Task: estimate the r²SCAN result for ScTiNi2H6 [Amm2].
Answer: unscreened free-electron (Drude) plasma energy 3.83 eV, minimum principal-axis bare plasma energy ħω_p,min 2.68 eV, lowest plasmon energy 11.82 eV, αs (opaque sample) 52 %, visible transmittance T_vis at a film thickness of 10 nm 32 % and spectral extent of optical hyperbolicity 0.00 eV

Task: estimate the r²SCAN+U shifted to the HSE06 gap result for rhombohedral NiFe3Sn2P6O24 [R3].
Answer: refractive index n (λ → ∞) 1.86, optical dielectric constant 3.46, refractive index at a wavelength of 589 nm 1.84, long-wavelength Δn 0.207, Δn at 589 nm 0.024 and threshold energy for direct absorption of 1 per micrometer 1.12 eV